First-principles data

We ran DFT-r2SCAN on Hf3Ir5 in Cmmm and found that its electronic DOS at the Fermi energy is 0.44 per eV per atom. We ran DFT-r2SCAN on SmPdGa in Pnma and found that its magnitude of the Ga quadrupole coupling constant is 24.1 MHz and its Ga NQR frequency ν_NQR (highest line) is 12.2 MHz.